crystal & space group & case & method & result \\
\hline
Zr3Pt & Pm-3n & interstitial O & r2SCAN & O–host binding energy for a single guest atom 4.61 eV; partial atomic volume of a single added O atom 12.5 Å3; change in total magnetic moment of the cell on adding one O atom 0.00 μ_B \\
Hf5Sc3N8 & R-3m & - & r2SCAN & bulk elastic modulus 254 GPa \\